Relaxed structures from a DFT study of a Ga vacancy near the interface of pseudomorphic Al0.5Ga0.5N on GaN(0001)

They can include metastable forms and reference structures, such as a clean host or a free molecule. Learned potentials proposed many of the starting structures, and made any amorphous part.

A periodic cell (Al80Ga239N320, charge -1, net moment 2 μB), relaxed in HSE06:
639
Lattice="12.7344 11.0283 0 -12.7344 11.0283 0 0 0 25.6158" pbc="T T T"
N 0.001 1.84 0.727
N -4.778 4.594 0.68
N -1.59 4.597 0.727
N 1.589 4.595 0.683
N 4.777 4.597 0.727
N -6.37 7.351 0.677
N -3.182 7.353 0.726
N -0.002 7.351 0.682
N 3.185 7.354 0.727
N 6.364 7.351 0.682
N -11.141 10.111 0.723
N -7.962 10.109 0.678
N -4.774 10.111 0.725
N -1.594 10.108 0.681
N 1.593 10.11 0.725
N 4.773 10.108 0.681
N 7.961 10.111 0.726
N 11.14 10.109 0.681
N -9.553 12.866 0.682
N -6.366 12.868 0.726
N -3.186 12.865 0.681
N 0.002 12.867 0.723
N 3.181 12.865 0.678
N 6.369 12.867 0.724
N 9.548 12.865 0.681
N -4.778 15.623 0.682
N -1.59 15.624 0.724
N 1.589 15.623 0.674
N 4.777 15.625 0.72
N -3.182 18.382 0.726
N -0.002 18.379 0.676
N 3.185 18.382 0.718
Ga -3.19 3.674 1.333
Ga 0.004 3.679 1.348
Ga 3.178 3.674 1.335
Ga -4.782 6.431 1.331
Ga -1.588 6.437 1.348
Ga 1.586 6.431 1.335
Ga 4.78 6.437 1.349
Ga -9.546 9.192 1.343
Ga -6.373 9.187 1.331
Ga -3.179 9.193 1.347
Ga -0.005 9.188 1.334
Ga 3.188 9.194 1.347
Ga 6.362 9.188 1.334
Ga 9.555 9.194 1.347
Ga -11.138 11.95 1.346
Ga -7.964 11.944 1.333
Ga -4.771 11.95 1.347
Ga -1.597 11.945 1.332
Ga 4.77 11.945 1.332
Ga 11.137 11.945 1.334
Ga 1.596 11.951 1.345
Ga 7.963 11.951 1.347
Ga -6.363 14.707 1.348
Ga -3.188 14.702 1.333
Ga 0.006 14.708 1.343
Ga 3.178 14.702 1.328
Ga 6.371 14.708 1.344
Ga -4.781 17.459 1.334
Ga -1.586 17.464 1.344
Ga 1.587 17.459 1.328
Ga 4.779 17.464 1.341
Ga -0.005 20.215 1.33
N -3.186 3.675 3.295
N 0.001 3.678 3.304
N 3.181 3.676 3.296
N -4.778 6.432 3.293
N -1.591 6.435 3.304
N 1.589 6.433 3.296
N 4.776 6.435 3.304
N -9.55 9.191 3.299
N -6.37 9.189 3.292
N -3.183 9.192 3.303
N -0.003 9.19 3.295
N 3.185 9.192 3.303
N 6.364 9.19 3.295
N 9.552 9.192 3.303
N -11.142 11.949 3.302
N -7.962 11.947 3.294
N -4.775 11.949 3.303
N -1.594 11.946 3.293
N 1.593 11.949 3.301
N 4.773 11.947 3.293
N 7.96 11.949 3.303
N 11.14 11.947 3.295
N -6.366 14.706 3.304
N -3.186 14.704 3.294
N 0.001 14.706 3.299
N 3.181 14.704 3.29
N 6.368 14.706 3.3
N -4.778 17.461 3.295
N -1.591 17.463 3.3
N 1.589 17.461 3.289
N 4.776 17.463 3.298
N -0.003 20.218 3.292
Ga -0.002 1.838 3.931
Ga -4.776 4.596 3.933
Ga -1.594 4.595 3.932
Ga 1.592 4.596 3.936
Ga 4.774 4.595 3.932
Ga -6.368 7.353 3.932
Ga -3.186 7.352 3.931
Ga 0 7.354 3.935
Ga 3.182 7.353 3.932
Ga 6.367 7.354 3.935
Ga -11.144 10.108 3.929
Ga -7.959 10.109 3.933
Ga -4.778 10.109 3.93
Ga -1.592 10.11 3.934
Ga 1.59 10.11 3.931
Ga 4.775 10.111 3.935
Ga 7.957 10.11 3.931
Ga 11.143 10.11 3.934
Ga -9.55 12.867 3.934
Ga -6.369 12.866 3.931
Ga -3.183 12.867 3.934
Ga -0.002 12.866 3.929
Ga 3.184 12.868 3.932
Ga 6.365 12.867 3.93
Ga 9.551 12.867 3.935
Ga -4.775 15.624 3.934
Ga -1.593 15.623 3.929
Ga 1.592 15.624 3.931
Ga 4.773 15.623 3.928
Ga -3.185 18.38 3.93
Ga 0.001 18.381 3.932
Ga 3.182 18.38 3.928
N -0.002 1.839 5.89
N -4.777 4.596 5.891
N -1.594 4.596 5.891
N 1.591 4.596 5.893
N 4.774 4.596 5.891
N -6.368 7.352 5.889
N -3.186 7.352 5.89
N -0.001 7.353 5.893
N 3.182 7.353 5.891
N 6.366 7.353 5.892
N -11.144 10.109 5.888
N -7.96 10.11 5.889
N -4.777 10.109 5.889
N -1.593 10.11 5.892
N 1.59 10.11 5.89
N 4.774 10.11 5.892
N 7.957 10.11 5.89
N 11.142 10.11 5.891
N -9.551 12.867 5.891
N -6.369 12.866 5.89
N -3.185 12.866 5.891
N -0.002 12.866 5.888
N 3.183 12.867 5.889
N 6.365 12.867 5.889
N 9.55 12.867 5.892
N -4.777 15.624 5.891
N -1.593 15.624 5.888
N 1.591 15.624 5.887
N 4.774 15.624 5.886
N -3.185 18.381 5.889
N -0.001 18.381 5.888
N 3.182 18.38 5.885
Ga -3.186 3.677 6.527
Ga -0.002 3.676 6.526
Ga 3.183 3.676 6.527
Ga -4.778 6.434 6.526
Ga -1.594 6.434 6.527
Ga 1.591 6.434 6.527
Ga 4.774 6.434 6.527
Ga -9.552 9.189 6.524
Ga -6.369 9.19 6.526
Ga -3.186 9.191 6.527
Ga -0.001 9.192 6.527
Ga 3.182 9.192 6.527
Ga 6.366 9.192 6.527
Ga 9.549 9.191 6.525
Ga -11.144 11.947 6.525
Ga -7.96 11.947 6.526
Ga -4.777 11.947 6.526
Ga -1.592 11.948 6.526
Ga 1.59 11.949 6.526
Ga 4.774 11.949 6.526
Ga 7.957 11.948 6.526
Ga 11.142 11.948 6.526
Ga -6.369 14.704 6.526
Ga -3.184 14.704 6.525
Ga 0 14.705 6.524
Ga 3.183 14.706 6.525
Ga 6.364 14.705 6.525
Ga -4.776 17.462 6.526
Ga -1.592 17.462 6.525
Ga 1.592 17.462 6.524
Ga 4.773 17.461 6.524
Ga 0 20.218 6.525
N -3.186 3.677 8.482
N -0.002 3.677 8.485
N 3.182 3.677 8.482
N -4.778 6.434 8.481
N -1.594 6.434 8.485
N 1.59 6.435 8.483
N 4.773 6.434 8.485
N -9.552 9.19 8.48
N -6.369 9.19 8.48
N -3.186 9.191 8.485
N -0.001 9.192 8.483
N 3.181 9.192 8.486
N 6.366 9.192 8.483
N 9.548 9.191 8.483
N -11.144 11.948 8.482
N -7.961 11.947 8.481
N -4.778 11.947 8.484
N -1.593 11.948 8.481
N 1.59 11.948 8.483
N 4.774 11.949 8.482
N 7.957 11.948 8.485
N 11.141 11.948 8.482
N -6.369 14.704 8.484
N -3.186 14.704 8.479
N -0.001 14.704 8.48
N 3.182 14.705 8.478
N 6.365 14.705 8.482
N -4.777 17.462 8.482
N -1.593 17.462 8.482
N 1.591 17.462 8.477
N 4.773 17.462 8.48
N -0.001 20.218 8.481
Ga -0.002 1.837 9.12
Ga -4.778 4.597 9.119
Ga -1.595 4.595 9.121
Ga 1.591 4.596 9.118
Ga 4.773 4.595 9.12
Ga -6.371 7.352 9.12
Ga -3.188 7.352 9.122
Ga -0.001 7.355 9.119
Ga 3.181 7.354 9.121
Ga 6.367 7.354 9.118
Ga -11.143 10.108 9.119
Ga -7.96 10.108 9.12
Ga -4.78 10.107 9.122
Ga -1.593 10.111 9.119
Ga 1.589 10.112 9.123
Ga 4.775 10.113 9.119
Ga 7.957 10.11 9.121
Ga 11.143 10.11 9.116
Ga -9.551 12.866 9.117
Ga -6.37 12.865 9.121
Ga -3.184 12.866 9.118
Ga -0.002 12.867 9.121
Ga 3.182 12.87 9.12
Ga 6.363 12.868 9.122
Ga 9.55 12.868 9.118
Ga -4.775 15.624 9.117
Ga -1.594 15.621 9.117
Ga 1.592 15.626 9.12
Ga 4.771 15.624 9.123
Ga -3.186 18.38 9.118
Ga 0.003 18.379 9.12
Ga 3.181 18.379 9.123
N -0.004 1.838 11.079
N -4.776 4.596 11.073
N -1.596 4.594 11.079
N 1.592 4.598 11.074
N 4.771 4.595 11.079
N -6.369 7.353 11.072
N -3.189 7.351 11.079
N 0 7.355 11.074
N 3.179 7.353 11.08
N 6.367 7.355 11.074
N -11.144 10.11 11.072
N -7.959 10.11 11.071
N -4.782 10.107 11.079
N -1.593 10.111 11.074
N 1.587 10.111 11.081
N 4.776 10.112 11.074
N 7.956 10.108 11.08
N 11.142 10.112 11.07
N -9.55 12.869 11.072
N -6.372 12.865 11.078
N -3.184 12.866 11.073
N -0.005 12.865 11.076
N 3.183 12.869 11.072
N 6.363 12.866 11.079
N 9.551 12.868 11.074
N -4.776 15.625 11.072
N -1.599 15.619 11.07
N 1.592 15.626 11.068
N 4.771 15.623 11.074
N -3.19 18.38 11.075
N 0.003 18.38 11.073
N 3.179 18.379 11.073
Ga -3.19 3.676 11.719
Ga 0 3.678 11.708
Ga 3.18 3.675 11.718
Ga -4.784 6.433 11.722
Ga -1.593 6.436 11.708
Ga 1.587 6.434 11.718
Ga 4.775 6.436 11.707
Ga -9.551 9.185 11.719
Ga -6.376 9.186 11.724
Ga -3.186 9.191 11.709
Ga -0.005 9.192 11.72
Ga 3.183 9.195 11.709
Ga 6.363 9.191 11.719
Ga 9.553 9.191 11.708
Ga -11.141 11.947 11.708
Ga -7.964 11.943 11.72
Ga -4.776 11.947 11.709
Ga -1.594 11.948 11.722
Ga 11.139 11.946 11.718
Ga 1.591 11.955 11.714
Ga 4.768 11.951 11.723
Ga 7.957 11.95 11.709
Ga -6.367 14.705 11.707
Ga -3.186 14.702 11.719
Ga 0.003 14.709 11.712
Ga 3.178 14.708 11.73
Ga 6.362 14.709 11.712
Ga -4.779 17.46 11.717
Ga -1.592 17.458 11.698
Ga 1.597 17.456 11.737
Ga 4.77 17.463 11.722
Ga 0 20.219 11.71
N 0.02 14.723 13.65
N -1.568 17.473 13.647
N -3.213 3.659 13.685
N 0.03 3.696 13.661
N 3.152 3.663 13.684
N -4.806 6.415 13.684
N 1.561 6.418 13.685
N -1.561 6.452 13.661
N 4.804 6.453 13.661
N -9.524 9.213 13.655
N -6.402 9.171 13.688
N -3.157 9.206 13.661
N -0.032 9.174 13.686
N 3.213 9.21 13.662
N 6.337 9.174 13.685
N 9.583 9.207 13.663
N -7.991 11.934 13.683
N -1.626 11.928 13.685
N 4.744 11.931 13.686
N 11.113 11.931 13.684
N -11.113 11.971 13.66
N -4.749 11.963 13.661
N 1.62 11.97 13.665
N 7.99 11.964 13.662
N -6.34 14.724 13.66
N -3.22 14.684 13.684
N 3.155 14.69 13.679
N 6.399 14.72 13.662
N -4.808 17.444 13.684
N 1.563 17.443 13.692
N 4.804 17.476 13.658
N -0.028 20.208 13.671
Al 0.011 18.372 14.221
Ga 0.004 1.841 14.28
Al -4.781 4.594 14.269
Ga -1.591 4.598 14.28
Al 1.589 4.597 14.267
Ga 4.777 4.599 14.28
Al -6.381 7.345 14.279
Ga -3.186 7.352 14.282
Al -0.003 7.354 14.267
Ga 3.184 7.358 14.28
Al 6.365 7.353 14.266
Ga -11.131 10.108 14.278
Al -7.969 10.105 14.277
Ga -4.78 10.107 14.284
Al -1.597 10.109 14.268
Ga 1.592 10.119 14.284
Al 4.773 10.113 14.269
Ga 7.963 10.111 14.281
Al 11.147 10.107 14.265
Al -9.552 12.868 14.267
Ga -6.368 12.867 14.281
Al -3.188 12.862 14.267
Ga 0.001 12.88 14.295
Al 3.179 12.879 14.283
Ga 6.366 12.871 14.283
Al 9.549 12.866 14.266
Al -4.778 15.621 14.266
Ga -1.586 15.619 14.28
Al 1.584 15.627 14.335
Ga 4.769 15.631 14.29
Ga -3.178 18.377 14.278
Ga 3.175 18.376 14.375
N 1.532 15.447 16.145
N -0.255 18.487 16.089
N 0.03 1.861 16.239
N -4.803 4.571 16.165
N -1.562 4.612 16.239
N 1.559 4.581 16.163
N 4.803 4.617 16.239
N -6.362 7.327 16.17
N -0.03 7.333 16.163
N 6.331 7.333 16.162
N -3.145 7.364 16.239
N 3.212 7.37 16.239
N -11.106 10.147 16.238
N -7.973 10.139 16.169
N -4.747 10.124 16.241
N -1.632 10.076 16.163
N 1.62 10.122 16.241
N 4.749 10.083 16.165
N 7.992 10.124 16.24
N 11.111 10.101 16.164
N -3.225 12.839 16.163
N -0.001 12.845 16.248
N 3.167 12.826 16.172
N 9.52 12.848 16.163
N -9.582 12.862 16.164
N -6.333 12.897 16.239
N 6.402 12.879 16.24
N -4.812 15.605 16.163
N -1.58 15.623 16.24
N 4.811 15.638 16.242
N -3.171 18.392 16.24
N 3.357 18.498 16.235
Ga -3.194 3.672 16.806
Al 0.006 3.683 16.802
Ga 3.174 3.678 16.806
Ga -4.777 6.424 16.807
Al -1.583 6.436 16.802
Ga 1.583 6.431 16.806
Al 4.778 6.439 16.802
Al -9.524 9.184 16.793
Ga -6.389 9.178 16.798
Al -3.184 9.186 16.802
Ga -0.011 9.186 16.805
Al 3.19 9.196 16.801
Ga 6.36 9.185 16.805
Al 9.562 9.191 16.801
Al -4.776 11.946 16.801
Ga -1.612 11.926 16.807
Ga 4.766 11.942 16.805
Al -11.13 11.96 16.801
Ga -7.961 11.959 16.808
Al 1.597 11.959 16.797
Al 7.965 11.951 16.801
Ga 11.134 11.951 16.805
Al -6.362 14.712 16.802
Ga -3.199 14.686 16.805
Al 0.021 14.698 16.796
Ga 3.137 14.736 16.79
Al 6.364 14.71 16.8
Al -1.629 17.42 16.821
Ga -4.797 17.452 16.806
Al 4.761 17.483 16.791
Ga 0.019 20.256 16.82
N 0.035 3.699 18.698
N -1.554 6.452 18.699
N 4.808 6.455 18.698
N -9.511 9.236 18.704
N -3.152 9.205 18.699
N 3.219 9.209 18.698
N 9.587 9.209 18.698
N -11.108 11.975 18.699
N -4.746 11.966 18.699
N 1.625 11.963 18.699
N 7.997 11.965 18.698
N -6.335 14.729 18.699
N 0.016 14.704 18.706
N 6.406 14.72 18.699
N -1.569 17.473 18.704
N 4.828 17.475 18.702
N -3.212 3.657 18.768
N 3.151 3.664 18.768
N -4.797 6.411 18.771
N 1.561 6.416 18.767
N -6.399 9.173 18.767
N -0.033 9.17 18.768
N 6.339 9.169 18.767
N -7.988 11.943 18.772
N -1.634 11.918 18.772
N 4.751 11.922 18.769
N 11.112 11.934 18.767
N -3.222 14.682 18.769
N 3.163 14.674 18.77
N -4.811 17.442 18.768
N -0.031 20.214 18.77
N 1.557 17.447 18.986
Ga 0.01 1.847 19.335
Al -4.781 4.59 19.333
Ga -1.583 4.601 19.335
Al 1.586 4.595 19.335
Ga 4.783 4.602 19.336
Al -6.366 7.347 19.328
Al -0.005 7.35 19.334
Al 6.359 7.349 19.335
Ga -3.174 7.354 19.335
Ga 3.191 7.359 19.335
Ga -11.124 10.12 19.337
Al -7.959 10.116 19.331
Ga -4.77 10.111 19.331
Al -1.602 10.101 19.335
Ga 1.6 10.115 19.331
Al 4.772 10.105 19.333
Ga 7.968 10.115 19.333
Al 11.134 10.115 19.334
Al -9.555 12.869 19.335
Ga -6.358 12.875 19.336
Al -3.193 12.858 19.335
Ga 0.001 12.858 19.33
Al 3.183 12.859 19.324
Ga 6.376 12.871 19.331
Al 9.545 12.865 19.334
Al -4.782 15.619 19.335
Ga -1.584 15.614 19.339
Al 1.587 15.572 19.302
Ga 4.782 15.627 19.324
Ga -3.185 18.386 19.337
Al -0.045 18.402 19.335
Ga 3.226 18.406 19.284
N -4.808 4.574 21.229
N 1.557 4.576 21.229
N -6.397 7.334 21.227
N -0.034 7.331 21.229
N 6.331 7.332 21.229
N -7.99 10.095 21.228
N -1.627 10.085 21.23
N 4.742 10.086 21.228
N 11.106 10.092 21.228
N -9.586 12.85 21.23
N -3.22 12.845 21.23
N 3.15 12.84 21.225
N 9.516 12.847 21.228
N -4.812 15.604 21.23
N 1.555 15.594 21.218
N -0.046 18.367 21.23
N 0.03 1.858 21.298
N -1.561 4.613 21.298
N 4.805 4.614 21.299
N -3.151 7.369 21.299
N 3.214 7.369 21.298
N -11.113 10.132 21.3
N -4.744 10.127 21.297
N 1.622 10.124 21.297
N 7.99 10.126 21.297
N -6.336 12.887 21.3
N 0.028 12.877 21.298
N 6.399 12.882 21.297
N -1.566 15.64 21.301
N 4.808 15.639 21.295
N -3.157 18.399 21.299
N 3.22 18.403 21.283
Ga 1.588 17.454 21.839
Ga -3.194 3.671 21.863
Al 0.005 3.681 21.866
Ga 3.173 3.672 21.865
Ga -4.785 6.427 21.861
Al -1.586 6.436 21.866
Ga 1.582 6.428 21.864
Al 4.78 6.437 21.867
Al -9.543 9.193 21.856
Ga -6.376 9.184 21.86
Al -3.179 9.192 21.865
Ga -0.01 9.184 21.863
Al 3.189 9.193 21.864
Ga 6.358 9.185 21.864
Al 9.556 9.194 21.866
Ga -7.968 11.944 21.863
Al -4.771 11.949 21.865
Ga -1.603 11.939 21.863
Al 1.597 11.949 21.861
Ga 4.766 11.941 21.86
Ga 11.133 11.944 21.864
Al -11.137 11.953 21.866
Al 7.964 11.951 21.864
Al -6.362 14.708 21.867
Ga -3.196 14.696 21.865
Al 0.004 14.703 21.858
Ga 3.176 14.697 21.851
Al 6.372 14.707 21.861
Ga -4.787 17.455 21.865
Al -1.591 17.462 21.866
Al 4.781 17.465 21.852
Ga -0.009 20.219 21.864
N -3.217 3.656 23.824
N 0.035 3.697 23.763
N 3.15 3.658 23.825
N -4.809 6.413 23.823
N 1.558 6.414 23.825
N -1.556 6.454 23.762
N 4.81 6.454 23.763
N -9.515 9.212 23.756
N -6.401 9.171 23.822
N -3.149 9.21 23.762
N -0.034 9.17 23.824
N 3.219 9.21 23.762
N 6.334 9.171 23.824
N 9.586 9.211 23.762
N -7.993 11.93 23.824
N -1.627 11.927 23.824
N 4.742 11.927 23.822
N 11.109 11.929 23.824
N -11.107 11.97 23.762
N -4.741 11.968 23.762
N 1.627 11.966 23.759
N 7.995 11.967 23.761
N -6.333 14.726 23.763
N -3.219 14.684 23.825
N 0.034 14.724 23.757
N 3.15 14.684 23.817
N 6.403 14.724 23.759
N -4.81 17.442 23.825
N 1.557 17.442 23.809
N -1.559 17.482 23.761
N 4.811 17.482 23.754
N -0.034 20.201 23.823
Ga 0.005 1.842 24.389
Al -4.78 4.593 24.395
Ga -1.587 4.599 24.389
Al 1.588 4.594 24.399
Ga 4.78 4.599 24.39
Al -6.372 7.35 24.392
Ga -3.179 7.355 24.388
Al -0.004 7.351 24.398
Ga 3.189 7.356 24.39
Al 6.363 7.351 24.398
Ga -11.135 10.113 24.385
Al -7.963 10.107 24.393
Ga -4.771 10.112 24.387
Al -1.596 10.107 24.397
Ga 1.597 10.113 24.387
Al 4.772 10.108 24.396
Ga 7.964 10.113 24.389
Al 11.139 10.108 24.397
Al -9.554 12.865 24.398
Ga -6.362 12.87 24.389
Al -3.188 12.863 24.397
Ga 0.005 12.869 24.385
Al 3.18 12.865 24.392
Ga 6.372 12.87 24.386
Al 9.547 12.865 24.397
Al -4.779 15.621 24.399
Ga -1.586 15.625 24.386
Al 1.589 15.622 24.387
Ga 4.78 15.627 24.38
Ga -3.178 18.384 24.389
Al -0.002 18.377 24.39
Ga 3.188 18.383 24.377
